- orthorhombic GaTaO4 [Pnc2, No. 30], NM calculation: r2SCAN density 8.19 g/cm^3, cohesive energy E_c 6.35 eV atom⁻¹
- orthorhombic Sr2Sc2O5 [Ima2, No. 46]: r2SCAN density 4.28 g/cm^3, E_hull (compound itself excluded from the hull) 32 meV per atom, cohesive energy E_c 6.34 eV atom⁻¹
- tetragonal In2SnTe [I-42d, No. 122], (110)-oriented surface: r2SCAN ionization potential 4.65 eV
- orthorhombic CaVO3 [Pnma]: r2SCAN+U largest site-resolved magnetic moment 0.75 μ_B, spontaneous magnetization 0.00 T, energy of the lowest non-ferromagnetic order relative to the ferromagnetic state -29 meV per magnetic atom
- orthorhombic FeCo2Pt3 [Cmmm, No. 65]: r2SCAN shear modulus μ 94 GPa, Young's modulus of elasticity 246 GPa
- orthorhombic NaSr2Al5P [Imm2, No. 44], NM calculation: r2SCAN density 2.84 g/cm^3, cohesive energy E_c 3.19 eV atom⁻¹, D(E_F) 0.132 per eV per atom
- La3As4 [P2/c]: r2SCAN+rVV10 mean atomic volume 28.2 Å³/atom
- rhombohedral Li2SrIn2Ge2 [R-3m, No. 166], (01-15)-oriented surface: r2SCAN WF 3.61 eV
- triclinic Mn2MoO6 [P-1, No. 2]: r2SCAN+U ΔH_f -1.98 eV atom⁻¹
- Cu3NiO4 [P-1]: r2SCAN+U mean atomic volume 10.1 Å³/atom
- monoclinic KCu2Cl4F [P21/c, No. 14]: r2SCAN+rVV10 ΔH_f -1.37 eV atom⁻¹
- rhombohedral ScZrN [R-3m, No. 166]: r2SCAN mean atomic volume 15.6 Å³/atom